Calculated properties

When a Ga atom (bonded to 4 O; 3.20 Å from the defect) at interstitial H (charge -1; as a hydroxyl; nearest metals Ga at 2.5 Å, Ga at 2.6 Å, Ga at 2.6 Å, Ga at 2.7 Å and Ga at 2.8 Å) in gallium zinc oxide (amorphous, 5 Ga per 1 Zn) is calculated with r²SCAN (remark: such values missed their lab check; a learned potential made the glass; metals trap two of the electrons, and in HSE06 such forms are almost never as stable as charge +1), the NQCC C_Q for Ga-71 is 15.4 MHz and the EFG asymmetry parameter η is 0.64.

When an O atom (bonded to 2 In and 1 Ga; 3.79 Å from the defect) at an O vacancy holding one H (charge -1; as H on metal; the missing O was bonded to 4 In; nearest metals In at 1.9 Å, In at 2.0 Å, In at 2.5 Å, In at 2.7 Å and Ga at 3.6 Å) in low-density non-crystalline InGaZnO4 (mass density 5.53 g/cm³) is calculated with r²SCAN (remark: such values missed their lab check; a learned potential made the glass; metals trap two of the electrons, and in HSE06 such forms are almost never as stable as charge +1; includes a lasting rearrangement of the glass), the ¹⁷O C_Q is 6.74 MHz and the EFG asymmetry parameter η is 0.28.

We ran PBE0-D3(BJ)//ωB97X-D3(BJ) on the gas-phase ion-pair formation e⁻ + TeCl(NHMe) → Te(NHMe)⁺ + Cl⁻ + e⁻ (remark: not checked against measurements; a ground state's spin is unsure) and found that its thermochemical threshold at 0 K is 7.02 eV.

When an H interstitial near the Al2O3/Al0.25Ga0.75N(0001) interface (2.4 Å into the amorphous Al2O3 from interface 1, the Ga face, (0001), of Al0.25Ga0.75N against Al2O3, bonded to 1 O at charge +1, bonded to 3 Al at charge -1) is calculated with HISS (remark: one site in one model; a metastable level in HSE06; the same calculation in HSE06 missed its lab check), the trap energy ET − EV for the 0/-1 transition, with respect to the Al0.25Ga0.75N valence band is 1.67 eV.

We ran harmonic transition-state theory on RPBE//rev-vdW-DF2 on the reaction CuI* + Al* → AlI* + Cu* on Al-terminated θ-CuAl2(001) (remark: the surface itself rearranges; the saddle is only one stage's, and another may be higher; DFT didn't follow the whole path) and found that its base-10 logarithm of the per-site reverse rate constant in s⁻¹ at 300 °C and unit coverages is 13.1.

When a free-standing 0.73 nm thick (111) film of Mo (Im-3m) (8 atomic layers, with 5.8 N atoms/nm² adsorbed in an ordered layer on the top face) is calculated with r²SCAN (remark: not checked against measurements), the surface binding energy per adsorbed N atom with respect to ½ N2 (negative if favourable, not ZPE-corrected) is -1.76 eV.

When SiH(NMe2)3 adsorbed on bare α-quartz SiO2(0001), closed by siloxane bridges (coverage 0.70 per nm², intact) is calculated with HSE06-D3//r2SCAN+rVV10 (remark: not checked against measurements), the E_ads (negative for stable adsorption) is -0.64 eV.

We ran HSE06 on r2SCAN geometries on an O atom (bonded to 1 In, 1 Ga and 1 Zn; 2.69 Å from the defect) at an O vacancy (charge +2; the missing O was bonded to 3 In; nearest metals In at 2.3 Å, In at 2.5 Å, In at 2.7 Å, Ga at 3.3 Å and Ga at 3.9 Å) in amorphous In-Ga-Zn oxide (In:Ga:Zn = 1:2:1) (remark: such values missed their lab check; a learned potential made the glass) and found that its ¹⁷O C_Q is 5.99 MHz.

We ran HSE06-D3(BJ)//r2SCAN+rVV10 on the reaction O-H* + Hf(MeCp)2Me2 → O-Hf(MeCp)Me2* + MeCpH (Hf(MeCp)2Me2 = dimethylbis(methylcyclopentadienyl)hafnium) at a full inhibitor layer of aniline (bound by aniline + OH* → C6H6N* + H2O; 4.2 per nm²) on amorphous HfO2 with 6.7 OH per 100 Å² of surface (1.19 nm² cell) (remark: not checked against measurements; from a constrained structure, not a true saddle; one patch of a glass that a learned potential made) and found that its ETS relative to the separated reactants is 5.99 eV and its ΔETS = ETS(with inhibitor) − ETS(without inhibitor), best site on each surface is 6.15 eV.

We ran r2SCAN with a full core hole on an O atom (of a hydroxyl; neighbours Zn at 1.94 Å (which has 4 O), Zn at 1.98 Å (4 O), Zn at 2.16 Å (4 O); H at 0.998 Å; 1.0 Å from the defect) at interstitial H (charge +1; as a hydroxyl; nearest metals Zn at 2.2 Å, Zn at 2.4 Å, Ga at 2.4 Å, Zn at 2.5 Å and Zn at 2.5 Å) in amorphous 1:3:2 indium-gallium-zinc oxide (1 eV broadening, energy scale calibrated to ZnO's measured peak) (remark: such values missed their lab check; a learned potential made the glass) and found that its E_onset (O K-edge, σ = 0.25 Mb) is 533.88 eV, its spectral centroid Ec of the oxygen K-edge absorption in the range 528 to 548 eV is 539.90 eV, its energy position of peak 1 of 3 in the O K-edge X-ray absorption near-edge structure is 535.6 eV, its photon energy of O K-edge absorption peak 2 of 3 is 538.5 eV and its O K-edge XAS peak energy E_peak (3rd of 3) is 540.7 eV.

We ran r2SCAN+rVV10 on the Ru(0001)/w-AlN(0001)/Ru(0001) junction in short circuit (12 cation planes thick, hcp Ru strained to fit the film, abrupt single-domain model, planes counted from the interface that the polarization points away from) (remark: not checked against measurements) and found that its Bader charge averaged over the cations in cation plane 7 is 2.40 e, its Bader charge averaged over the cations in cation plane 8 is 2.40 e, its Bader charge averaged over the cations in cation plane 9 is 2.40 e, its Bader charge averaged over the cations in cation plane 10 is 2.40 e, its Bader charge averaged over the cations in cation plane 11 is 2.40 e and its Bader charge averaged over the cations in cation plane 12 is 2.28 e.

We ran r2SCAN ΔSCF on r2SCAN+rVV10 geometries on a B atom (bonded to 3 Cl, and to 3 Ru of the surface) of intact adsorbed BCl3 on bare Ru(0001) slab (coverage 0.99 per nm²) (remark: its lab check passed, but had no case like this; at best metastable, as a reacted form is lower) and found that its BE(B 1s) relative to the Fermi edge with single-line experimental calibration is 191.76 eV.